Calculated properties

monoclinic HfO2 (P21/c), Al on Hf's site next to interstitial Cu, charge +3, spin 1/2, about C1 symmetry, nucleus: Hf with 7 O at 2.01 to 2.31 Å, 2.14 Å from the atom with the most spin / r²SCAN on HSE06 geometries (remark: the isotropic part lacks core polarization) / ¹⁷⁷Hf isotropic hyperfine parameter a_iso: -19.2 MHz / axial part (A∥ − A_iso)/2 of the ¹⁷⁷Hf hyperfine tensor: -0.73 MHz
hafnon (HfSiO4), N incorporated on the O sublattice next to Al incorporated on the Si sublattice, charge +1, spin 1/2, about C1 symmetry, nucleus: Hf with 7 O at 2.01 to 2.43 Å and 1 N at 2.15 Å, 2.15 Å from the atom with the most spin / r²SCAN on HSE06 geometries (remark: this charge is never the stable one; the isotropic part lacks core polarization) / ¹⁷⁷Hf isotropic hyperfine parameter a_iso: -16.3 MHz / axial part (A∥ − A_iso)/2 of the ¹⁷⁷Hf hyperfine tensor: -0.73 MHz
ordered Hf0.5Zr0.5O2 (#7), Ti incorporated on the Hf sublattice next to Mg incorporated on the Hf sublattice, polar orthorhombic phase, Hf and Zr in alternate (001) planes, charge -1, spin 1/2, about C1 symmetry, nucleus: Hf with 7 O at 2.02 to 2.28 Å, 2.28 Å from the atom with the most spin / HSE06 hybrid DFT (remark: this charge is never the stable one; the isotropic part lacks core polarization) / ¹⁷⁷Hf isotropic hyperfine parameter a_iso: -14.7 MHz / axial part (A∥ − A_iso)/2 of the ¹⁷⁷Hf hyperfine tensor: -0.76 MHz
monoclinic ZrO2 (P21/c), Hf on Zr's site next to N on O's site, charge +2, spin 1/2, on the O site with 3 Zr at a mean 2.09 Å, about C1 symmetry, nucleus: Hf with 6 O at 2.06 to 2.25 Å and 1 N at 2.24 Å, part of the defect, 2.24 Å from the atom with the most spin / r²SCAN on HSE06 geometries (remark: the isotropic part lacks core polarization) / ¹⁷⁷Hf isotropic hyperfine parameter a_iso: -17.7 MHz / axial part (A∥ − A_iso)/2 of the ¹⁷⁷Hf hyperfine tensor: -0.88 MHz
theta-Al2O3 (#12), Hf incorporated on the Al sublattice, charge 0, spin 1/2, on the Al site with 6 O at a mean 1.93 Å, about Cs symmetry, nucleus: Hf with 6 O at 2.04 to 2.25 Å, part of the defect and with the most spin / r²SCAN on HSE06 geometries (remark: hardly checked against measurements for such a metal; the orbital term is left out, and may be large; the isotropic part lacks core polarization) / ¹⁷⁷Hf isotropic hyperfine parameter a_iso: 226 MHz / axial part (A∥ − A_iso)/2 of the ¹⁷⁷Hf hyperfine tensor: -9.11 MHz
hexagonal GeO2, P incorporated on the Ge sublattice next to Hf incorporated on the Ge sublattice, charge 0, spin 1/2, about C1 symmetry, nucleus: Hf with 5 O at 1.92 to 2.23 Å, part of the defect, 4.63 Å from the atom with the most spin / HSE06 hybrid DFT (remark: this charge is never the stable one; the isotropic part lacks core polarization) / ¹⁷⁷Hf isotropic hyperfine parameter a_iso: 6.74 MHz / axial part (A∥ − A_iso)/2 of the ¹⁷⁷Hf hyperfine tensor: 0.60 MHz
wurtzite AlN, Hf incorporated on the Al sublattice next to Hf incorporated on the Al sublattice, charge +1, spin 1/2, about Cs symmetry, nucleus: Hf with 4 N at 2.03 to 2.08 Å, part of the defect and with the most spin, mean of 2 alike / DD-PBE0 on HSE06 geometries (remark: hardly checked against measurements for such a metal; the orbital term is left out, and may be large; the isotropic part lacks core polarization) / ¹⁷⁷Hf isotropic hyperfine parameter a_iso: 45.6 MHz / axial part (A∥ − A_iso)/2 of the ¹⁷⁷Hf hyperfine tensor: 25.0 MHz